Calculated properties

We ran HSE12s on a neutral Cu vacancy (V_{Cu}) in Ba2CuAuO4 in P4/mmm (32 atoms per supercell) and found that its largest atomic spin magnetic moment is 0.793 Bohr magnetons. We ran r2SCAN on the (010) surface of NbCo in Pnma (5.9 Å film) and found that its surface energy per unit area is 2.71 J m⁻². When In3Ga2Te5 in C2/m is calculated with LDA, the density of states within about 0.2 eV of the Fermi energy is 0.402 states/eV per atom. We ran PBEsol on a (11-20)-oriented BaRhO6I surface in P312 (10.5 Å thin film) and found that its ionization potential is 5.32 eV. When a (10-10)-oriented RhCo surface in P-3m1 (4.5 Å thin film) is calculated with PBEsol, the density of states within about 0.2 eV of the Fermi energy is 1.430 states/eV per atom, the spin polarization near the Fermi level is -24.34 % and the largest atomic spin magnetic moment is 1.911 Bohr magnetons. When Ta4MoSe10 in Cm is calculated with r²SCAN-L, the density of states within about 0.4 eV of the Fermi energy is 0.543 states/eV per atom. We ran MACE-MPA-0 (machine-learned potential) on Sr2AlBiO6 in I4/m and found that its formation enthalpy is -2.39 eV atom⁻¹. When a (100)-oriented Ta2NbGa2 surface in P4/mbm (3.4 Å thin film) is calculated with HSE06, the vacuum work function is 4.53 eV. We ran HSE06 on Ga3AlP3As in Pm and found that its calculated largest energy gap near the Fermi level is 1.972 eV and its calculated energy separation between the highest filled and lowest empty states is 1.972 eV. We ran MACE-MPA-0+D3(BJ) (machine-learned potential) on Au replacing Si (Au_{Si}) in Cu2CdSiS4 in Pmn2_1 (1 out of 4) and found that its ΔE_sub is 3.34 eV. We ran HISS on TbNi4Au in F-43m and found that its density of states within about 0.4 eV of the Fermi energy is 0.450 states/eV per atom, its spin polarization near the Fermi level is -45.40 % and its largest atomic spin magnetic moment is 6.284 Bohr magnetons. We ran OFR2 on Ag replacing Ti (Ag_{Ti}) in Cr3Si-type Ti3Pt (1 out of 24) and found that its density of states within about 0.4 eV of the Fermi energy is 1.128 states/eV per atom. We ran HSE06 on Ga replacing Al (Ga_{Al}) (3-fold site) in LaRhAl5 in P4/mmm (1 out of 20) and found that its ΔE_sub is 0.05 eV. When LaPtSiGe in Amm2 is calculated with HSE06, the polycrystalline longitudinal sound velocity is 4.746 km/s, the polycrystalline transverse sound velocity is 2.626 km/s and the Debye temperature Θ_D from the average sound velocity is 319.7 K. We ran OFR2 on vanadium replacing Mg (3-fold site) in hexagonal magnesium boronitride (1 out of 24) (remark: doubtful: the moment doesn't fit the electron count, so bands are partly filled on this k-mesh) and found that its net spin magnetization integrated over the cell is 2.875 Bohr magnetons and its largest atomic spin magnetic moment is 2.136 Bohr magnetons. When a (110)-oriented Hf3Cr2N5 surface in I4/mmm (8.8 Å thin film) is calculated with r²SCAN+rVV10 (remark: doubtful), the spin polarization near the Fermi level is 9.45 %.